DFT results

Crystal, Symmetry, Case, Theory, Result
4H-SiC, P63mc, "interstitial Ti, 4H polytype, charge +2, spin 1, about C3v symmetry, nucleus: C with 4 Si at 1.85 to 1.89 Å, 3.96 Å from the atom with the most spin, mean of 3 alike", HSE06, isotropic ¹³C hyperfine coupling a 7.46 MHz; axial ¹³C hyperfine coupling b (A∥ = a + 2b) 0.71 MHz; net spin on the atom (in its Voronoi cell) 0.011 electrons; net s spin on the atom (in its PAW sphere) 0.002 electrons; net p spin on the atom (in its PAW sphere) 0.006 electrons
C, "Fd-3m, no. 227", "hydrogen interstitial (H_i), charge 0, spin 1/2, about D3d symmetry, nucleus: C with 4 C at 1.48 to 1.55 Å, 1.48 Å from the atom with the most spin, mean of 6 alike", DD-PBE0 on HSE06 geometries, isotropic ¹³C hyperfine coupling a -14.8 MHz; axial ¹³C hyperfine coupling b (A∥ = a + 2b) 0.70 MHz; net spin on the atom (in its Voronoi cell) -0.004 electrons